NbSi7C8 in P3m1 by HSE06 (remark: doubtful: it includes the strain energy of another functional's geometry) → formation energy -0.2 eV atom⁻¹
Cs₂ScAlC₄O₁₂ in P1̄ by r²SCAN → formation energy -2.2 eV atom⁻¹
SbN₉ in R3̄ by vdW-DF3-opt1 (remark: doubtful: it includes the strain energy of another functional's geometry) → formation energy 0.5 eV atom⁻¹
CaYSe₂ in Imma by r²SCAN → formation energy -2.2 eV atom⁻¹
CoSnCl6 in R-3 by r²SCAN → formation energy -1.0 eV atom⁻¹
Ba₃Pb₂Si₂ in Immm by PET-OMat-S (machine-learned potential) → formation energy -0.4 eV atom⁻¹
Mg3Al2Se6 in R3 by PET-OMAD-S (machine-learned potential) → formation energy -1.0 eV atom⁻¹
Hf₂HgC in Cmcm by r²SCAN → formation energy -0.7 eV atom⁻¹